Compound, Space group, System, Method, Remark, Principal value of A(¹⁹F) with the smallest magnitude [MHz], Intermediate-magnitude principal value of the ¹⁹F hyperfine tensor [MHz], Largest-magnitude principal value of the ¹⁹F hyperfine tensor [MHz], Core contribution to the ¹⁹F Fermi-contact hyperfine coupling [MHz]
α-GaN, -, "F_N–Zn_Ga center, charge 0, spin 1/2, about C1 symmetry, nucleus: F with 2 Ga at 1.98 to 1.99 Å and 1 Zn at 2.20 Å, part of the defect, 2.64 Å from the atom with the most spin", HSE06, this charge is never the stable one; in a test radical the isotropic part was over 25% off the all-electron value, 1248, 1253, 1519, -30.7
rutile TiO2, P42/mnm, "F on O's site next to F on O's site, charge +1, spin 1/2, about C1 symmetry, nucleus: F with 3 Ti at 2.12 to 2.14 Å, part of the defect, 6.78 Å from the atom with the most spin", HSE06, this charge is never the stable one; in a test radical the isotropic part was over 25% off the all-electron value, -0.20, -0.33, 0.49, 0.01
diamond-cubic Ge, Fd-3m, "Vac_Ge–F_i center, at the measured lattice, charge 0, spin 1/2, about Cs symmetry, nucleus: F with 1 Ge at 1.81 Å, part of the defect, 2.8 Å from the atom with the most spin", HSE06, sensitive to the k-mesh; in a test radical the isotropic part was over 25% off the all-electron value, 102, 104, 201, -21.6
monoclinic ZrO2, P21/c, "F_O–F_i center, charge +1, spin 1/2, on the O site with 3 Zr at a mean 2.09 Å, about C1 symmetry, nucleus: F with 3 Zr at 2.23 to 2.25 Å, 1 F at 2.24 Å and 3 O at 2.44 to 2.54 Å, part of the defect, 3.53 Å from the atom with the most spin", HSE06, in a test radical the isotropic part was over 25% off the all-electron value, 1.82, -2.16, -5.88, -1.07
zircon-type ZrSiO4, -, "F_O–H_i center, charge +1, spin 1/2, about C1 symmetry, nucleus: F with 1 Si at 1.66 Å and 2 Zr at 2.35 to 2.54 Å, part of the defect, 2.35 Å from the atom with the most spin", HSE06, this charge is never the stable one; in a test radical the isotropic part was over 25% off the all-electron value, -14.3, -18.9, 20.4, -6.10